Task: estimate the DFT (r2SCAN) result for Al₈BC₅ (R3̄m).
Answer: shear modulus 89 GPa and Young's modulus 225 GPa

Q: What does DFT (r2SCAN) give for Ca₇CuF₄₈Nb₈ (P1̄)?
A: The shear modulus is 8 GPa and the Young's modulus is 14 GPa.

Q: What does r²SCAN+U give for Y5V2O12 (P-1)?
A: The shear modulus is 78 GPa and the Young's modulus is 200 GPa.

Q: What does DFT (r2SCAN) give for Al₃CaMg (I4̄m2)?
A: The shear modulus is 41 GPa and the Young's modulus is 98 GPa.

Q: What does DFT (r2SCAN) give for RbC₄O₃N₂H₄Br (P2₁/c)?
A: The shear modulus is 7 GPa and the Young's modulus is 19 GPa.

Q: What does DFT (r2SCAN) give for TiCrAs (P-62m)?
A: The shear modulus is 74 GPa and the Young's modulus is 183 GPa.

Q: What does DFT-PBEsol give for BiSc₃Te₂ (Cmcm)?
A: The shear modulus is 38 GPa and the Young's modulus is 96 GPa.

Q: What does r²SCAN+rVV10 give for orthorhombic MnS₄Sb₂?
A: The shear modulus is 23 GPa and the Young's modulus is 56 GPa.

As measured, Al3Ni (Pnma) has a Young's modulus of 143 GPa.
Task: estimate the DFT (r2SCAN) result for D011 Al₃Ni.
Answer: shear modulus 74 GPa and Young's modulus 185 GPa

Q: What does DFT (r2SCAN) give for Mg₂PtSi₂ (C2/m)?
A: The shear modulus is 39 GPa and the Young's modulus is 103 GPa.

Q: What does DFT (r2SCAN) give for AgGaPr (Imm2)?
A: The shear modulus is 33 GPa and the Young's modulus is 85 GPa.

Task: estimate the r²SCAN+rVV10 result for C₈O₄Se₂ (Pnnm).
Answer: shear modulus 10 GPa and Young's modulus 24 GPa